| Formula | Space group | Method | Density of states at the Fermi energy including spin-orbit interaction [per eV per atom] |
|---|---|---|---|
| Y5Mn2Bi | I4/mcm | r2SCAN | 0.81 |
| Ta6MnGa | Pm-3 | r2SCAN | 0.63 |
| Ni5GaSb | P4/mmm | r2SCAN | 0.35 |
| Hf4NiGa | P4/mcc | r2SCAN | 1.00 |
| UPdPt6 | P4/mmm | r2SCAN | 0.94 |
| Ag6TeSe2 | C2/c | r2SCAN | 0.013 |
| Pd3Au2Sn2 | R-3m | r2SCAN | 0.39 |
| SrPt2Ge2 | I4/mmm | r2SCAN | 0.48 |
| Cs2Pd2ThTe4 | C2/m | r2SCAN+rVV10 | 0.40 |
| LaCuAu4Al2 | R-3m | r2SCAN | 0.35 |
| SrAu2InAl | P4/nmm | r2SCAN | 0.42 |
| Ba8IrAu3 | C222 | r2SCAN | 0.54 |
| Pa2GeAs3 | P-4m2 | r2SCAN | 0.58 |
| Sc4CBi2 | I4/mmm | r2SCAN | 0.71 |
| Pd5AgSb | P4/mmm | r2SCAN | 0.41 |
| Y2PdPt3Al4 | P-4m2 | r2SCAN | 0.68 |